First-principles data

At the ωB97X-D3(BJ) level, gaseous Ru(acac)2(cod)⁺ (doublet, cation of: bis(acetylacetonato)(1,5-cyclooctadiene)ruthenium) shows a Hirshfeld charge on the Ru atom of 0.61 e, a Hirshfeld charge on each acetylacetonato ligand of 0.02 e, a Hirshfeld charge on the 1,5-cyclooctadiene ligand of 0.35 e, a Hirshfeld spin population on the Ru atom of 0.75, a Hirshfeld spin population on each acetylacetonato ligand of 0.12 and a Hirshfeld spin population on the 1,5-cyclooctadiene ligand of 0.02.
At the ωB97X-D3(BJ) level, gaseous RuH(hfac)(CO)2 (name: dicarbonyl(hexafluoroacetylacetonato)hydridoruthenium) shows a Hirshfeld charge on the Ru atom of 0.37 e, a Hirshfeld charge on the lone H on the central Ru of -0.04 e, a Hirshfeld charge on the hexafluoroacetylacetonato ligand of -0.30 e and a Hirshfeld charge on each carbonyl ligand of -0.01 e.